At the r2SCAN+D3(BJ) level, CaN2Cl2 (C2/m) (+0.8% biaxial strain in the (001) plane) shows a calculated lowest direct band-gap energy E_dir of 6.258 eV.

At the HSE06 level, rhombohedral B1 Cl2 O3 Rb1 Zn2 (R32) (at 3 GPa) shows a calculated lowest direct band-gap energy E_dir of 6.026 eV.

According to r2SCAN+rVV10, tetragonal As2 Hf1 Ni1 Sr1 (I-4m2) (remark: doubtful: the gap is so narrow that the bands may be crossed or inverted) has a calculated lowest direct band-gap energy E_dir of 0.131 eV.

According to HSE06, Ba2ZnF6 (P-3m1) has a calculated lowest direct band-gap energy E_dir of 8.177 eV.